Computed values

## ScHf<sub>3</sub>Co<sub>8</sub> (space group #160), (10-17) surface plane
r²SCAN results
γ<sub>surf</sub>: 2.48 J m-2

## Fe<sub>5</sub>C<sub>2</sub> (space group #15), (30-1) surface plane
r²SCAN results
γ<sub>surf</sub>: 2.35 J m-2

## Ca<sub>3</sub>SbBO<sub>3</sub> (space group #194), (0001) surface plane
r²SCAN+rVV10 results
remark: may be polar
γ<sub>surf</sub>: 1.28 J m-2

## Hf<sub>3</sub>ZrC<sub>4</sub> (space group #221), (100) surface plane
r²SCAN results
γ<sub>surf</sub>: 1.82 J m-2

## Y<sub>4</sub>RuCd (space group #216), (111) surface plane
r²SCAN results
γ<sub>surf</sub>: 1.05 J m-2

## MgCdZn2S4 (space group Pc), (110) surface
r²SCAN results
γ<sub>surf</sub>: 0.48 J m-2

## Hf<sub>3</sub>Ni<sub>2</sub>Si<sub>3</sub> (space group #63), (131) surface plane, NSP calculation
r²SCAN results
γ<sub>surf</sub>: 2.12 J m-2

## Hf<sub>2</sub>CuSi<sub>4</sub> (space group #63), (021) surface plane
r²SCAN results
γ<sub>surf</sub>: 1.87 J m-2

## Pd<sub>3</sub>B (space group #12), (10-1) surface plane
r²SCAN results
γ<sub>surf</sub>: 1.43 J m-2

## NbPtSi (space group Pnma), (112) surface
r²SCAN results
γ<sub>surf</sub>: 1.98 J m-2

## kesterite-type Cu<sub>2</sub>ZnSiTe<sub>4</sub>, (110) surface plane
r²SCAN+rVV10 results
remark: may be polar
γ<sub>surf</sub>: 0.55 J m-2

## ZrTi<sub>2</sub> (space group #191), (11-20) surface plane
r²SCAN results
γ<sub>surf</sub>: 1.93 J m-2

## SrPd2As2 (space group I4/mmm), (112) surface
r²SCAN results
γ<sub>surf</sub>: 0.69 J m-2

## Sr<sub>2</sub>LuPt<sub>7</sub>P<sub>3</sub> (space group #119), (114) surface plane
r²SCAN results
γ<sub>surf</sub>: 1.19 J m-2

## CuGe<sub>2</sub>As<sub>3</sub> (space group #9), (13-3) surface plane
r²SCAN results
γ<sub>surf</sub>: 0.72 J m-2

## Zn<sub>3</sub>Hf<sub>2</sub>O<sub>7</sub> (space group #36), (001) surface plane
r²SCAN results
γ<sub>surf</sub>: 1.42 J m-2

## OsSbSe (space group #14), (001) surface plane
r²SCAN+rVV10 results
γ<sub>surf</sub>: 1.50 J m-2

## Sc<sub>2</sub>CuGa<sub>3</sub> (space group #25), (102) surface plane
r²SCAN results
γ<sub>surf</sub>: 1.23 J m-2

## R-116 (C<sub>2</sub>F<sub>6</sub>) (space group #12), (11-2) surface plane
r²SCAN+rVV10 results
γ<sub>surf</sub>: 0.11 J m-2

## TaZnAl (space group Cmcm), (010) surface
r²SCAN results
γ<sub>surf</sub>: 2.18 J m-2

## AgPtAsS<sub>2</sub> (space group #36), (111) surface plane
r²SCAN+rVV10 results
γ<sub>surf</sub>: 0.88 J m-2

## BiInTe (space group Pnma), (201) surface
r²SCAN results
remark: may be polar
γ<sub>surf</sub>: 0.38 J m-2

## InAl2N3 (space group Cmc21), (010) surface
r²SCAN+rVV10 results
γ<sub>surf</sub>: 2.23 J m-2

## BaCu<sub>3</sub>Se<sub>3</sub> (space group #223), (110) surface plane
r²SCAN results
γ<sub>surf</sub>: 0.44 J m-2